Calculated properties

We ran r²SCAN on BaCa<sub>2</sub>O<sub>5</sub>Pt (Immm) and found that its elastic constant (C11) is 331 GPa, its elastic constant (C12) is 34.6 GPa, its elastic constant (C13) is 64.6 GPa, its elastic constant (C22) is 237 GPa, its elastic constant (C23) is 81.7 GPa and its elastic constant (C33) is 248 GPa. When HgCd2Se2S (Cmc21) is calculated with r2SCAN+rVV10, the elastic constant (C11) is 75.3 GPa, the elastic constant (C12) is 48.9 GPa, the elastic constant (C13) is 42.7 GPa, the elastic constant (C22) is 74.4 GPa, the elastic constant (C23) is 43.1 GPa and the elastic constant (C33) is 87.0 GPa. When HfLaO<sub>6</sub>Ta (P-31c) is calculated with r²SCAN, the elastic constant (C11) is 283 GPa, the elastic constant (C12) is 142 GPa, the elastic constant (C13) is 95.5 GPa, the elastic constant (C33) is 153 GPa, the elastic constant (C44) is 55.9 GPa and the elastic constant (C15) is 21.1 GPa. When BaGa<sub>2</sub>MgZn (I-4m2) is calculated with r²SCAN, the elastic constant (C11) is 91.2 GPa, the elastic constant (C12) is 19.2 GPa, the elastic constant (C13) is 30.2 GPa, the elastic constant (C33) is 77.7 GPa, the elastic constant (C44) is 40.4 GPa and the elastic constant (C66) is 29.2 GPa. We ran r²SCAN on B<sub>4</sub>CrHo (Pbam) and found that its elastic constant (C44) is 217 GPa, its elastic constant (C55) is 215 GPa and its elastic constant (C66) is 241 GPa. When BaRhSn<sub>3</sub> (I4mm) is calculated with r²SCAN, the elastic constant (C11) is 112 GPa, the elastic constant (C12) is 39.6 GPa, the elastic constant (C13) is 50.3 GPa, the elastic constant (C33) is 111 GPa, the elastic constant (C44) is 29.4 GPa and the elastic constant (C66) is 34.3 GPa. We ran r²SCAN on CuRhScY (F-43m) and found that its elastic constant (C11) is 156 GPa, its elastic constant (C12) is 79.9 GPa and its elastic constant (C44) is 29.4 GPa. When X2-O<sub>5</sub>Sc<sub>2</sub>Si is calculated with r²SCAN, the elastic constant (C44) is 75.4 GPa, the elastic constant (C55) is 85.7 GPa, the elastic constant (C66) is 62.3 GPa, the elastic constant (C15) is -16.6 GPa, the elastic constant (C25) is -2.1 GPa and the elastic constant (C35) is 13.8 GPa. We ran r²SCAN on CaRh<sub>2</sub>YZn (Imm2) and found that its elastic constant (C11) is 151 GPa, its elastic constant (C12) is 100 GPa, its elastic constant (C13) is 64.2 GPa, its elastic constant (C22) is 164 GPa, its elastic constant (C23) is 49.6 GPa and its elastic constant (C33) is 141 GPa. We ran r²SCAN on AuCu<sub>2</sub>Pd<sub>2</sub> (C2/m) and found that its elastic constant (C44) is 54.5 GPa, its elastic constant (C55) is 37.5 GPa, its elastic constant (C66) is 74.2 GPa, its elastic constant (C15) is 30.4 GPa, its elastic constant (C25) is -10.2 GPa and its elastic constant (C35) is -16.1 GPa. When InIr<sub>2</sub>Sr<sub>2</sub> (C2/c) is calculated with r²SCAN, the elastic constant (C44) is 32.8 GPa, the elastic constant (C55) is 38.5 GPa, the elastic constant (C66) is 33.7 GPa, the elastic constant (C15) is -17.7 GPa, the elastic constant (C25) is -1.9 GPa and the elastic constant (C35) is -2.1 GPa. We ran r²SCAN on MgMnVS4 (Imm2) and found that its elastic constant (C44) is 39.9 GPa, its elastic constant (C55) is 38.8 GPa and its elastic constant (C66) is 9.4 GPa.